Computed values

At the DFT-PBEsol level, LaNi2P2 (space group I4/mmm) shows an average linear CTE at 300 K from full quasi-harmonic PBEsol calculations of 17.3 ×10⁻⁶ K⁻¹ and an absolute ratio of negative- to positive-Grüneisen mode contributions to thermal expansion at 300 K (PBEsol) of 0.00 %.
At the DFT-PBEsol level, U2RhC2 (space group I4/mmm) shows an average linear CTE at 300 K from full quasi-harmonic PBEsol calculations of 6.9 ×10⁻⁶ K⁻¹ and an absolute ratio of negative- to positive-Grüneisen mode contributions to thermal expansion at 300 K (PBEsol) of 1 %.
According to DFT-PBEsol, ScCo2B2 (space group I4/mmm) has an average linear CTE at 300 K from full quasi-harmonic PBEsol calculations of 8.7 ×10⁻⁶ K⁻¹ and an absolute ratio of negative- to positive-Grüneisen mode contributions to thermal expansion at 300 K (PBEsol) of 0.00 %.
According to DFT-PBEsol, NiCu2Zn (space group P4/mmm) has an average linear CTE at 300 K from full quasi-harmonic PBEsol calculations of 14.8 ×10⁻⁶ K⁻¹ and an absolute ratio of negative- to positive-Grüneisen mode contributions to thermal expansion at 300 K (PBEsol) of 0.00 %.
According to DFT-PBEsol, Mg2Co5B4 (space group Pbam) has an average linear CTE at 300 K from full quasi-harmonic PBEsol calculations of 9.4 ×10⁻⁶ K⁻¹ and an absolute ratio of negative- to positive-Grüneisen mode contributions to thermal expansion at 300 K (PBEsol) of 0.00 %.
According to DFT-PBEsol, ZrFe4Al (space group F-43m) has an average linear CTE at 300 K from full quasi-harmonic PBEsol calculations of 7.8 ×10⁻⁶ K⁻¹ and an absolute ratio of negative- to positive-Grüneisen mode contributions to thermal expansion at 300 K (PBEsol) of 0.00 %.
At the DFT-PBEsol level, quaternary Heusler MnCoNiSn (space group F-43m) shows an average linear CTE at 300 K from full quasi-harmonic PBEsol calculations of 10.7 ×10⁻⁶ K⁻¹ and an absolute ratio of negative- to positive-Grüneisen mode contributions to thermal expansion at 300 K (PBEsol) of 0.00 %.
According to DFT-PBEsol, Mn3AlC (space group Pm-3m) has an average linear CTE at 300 K from full quasi-harmonic PBEsol calculations of 8.4 ×10⁻⁶ K⁻¹ and an absolute ratio of negative- to positive-Grüneisen mode contributions to thermal expansion at 300 K (PBEsol) of 0.00 %.